First-principles data

r2SCAN50 run on Sr3CoC3P3 [P63/m] finished: atomic volume = 22.6 A^3/atom
BLYP run on Y2C3N6 [No. 12] finished: formation enthalpy = -1.00 eV/atom
MACE-MPA-0 (machine-learned potential) run on Pt2La3Ca [No. 26], neutral Ca-on-Pt antisite (Ca_Pt) (next to 2 Ca and 5 La), 24-atom supercell, referenced to the pure elements finished: formation energy E_f = 4.12 eV
r2SCAN meta-GGA run on Ga5Sb3Se3 [No. 25] finished: direction-averaged hole mass m_h (harmonic mean) = 0.205 m0